| Formula | Space group | Theory | Remark | Mixing energy relative to Nb5Rh and Nb5Cu in the Cmmm structure [meV per atom] |
|---|---|---|---|---|
| Nb10CuRh intermetallic | C2/m | PBEsol | doubtful: the cell and its end members may not have kept one structure | 3.008 |